First-principles data

## breakdown of CH3C(C)(O)O already adsorbed on iridium (100) into CH3C(O)O* and adsorbed C
rev-vdW-DF2 results
remark: not checked against measurements
reaction energy with each species adsorbed separately: -1.44 eV

## splitting of surface-bound H2O into surface-bound OH and one hydrogen adatom on rhodium (211) precovered with methylcyclopentadienyl at an areal density of 1.7 nm⁻², 1.78 nm² of surface per periodic cell
RPBE//rev-vdW-DF2 results
remark: not checked against measurements; the layer rearranges into a lower form than its reference; the layer has a lower arrangement that the search missed
reaction energy with each species adsorbed separately: -0.72 eV

## reaction cyclo[C(CH2)CCCHCH]* → cyclo[C(CH)CCCHCH]* + H* on Al-terminated D023-ZrAl3(110)
RPBE//rev-vdW-DF2 results
remark: not checked against measurements
reaction energy with each species adsorbed separately: 0.34 eV